HSE predicts that trigonal Na1 O3 Ru1 [No. 163] has a calculated smallest direct gap of 2.27 eV.
r²SCAN gives triclinic Al10 Ca3 Hg1 Te20 Zn2 [No. 1] a mean atomic volume of 32.1 Å³ per atom.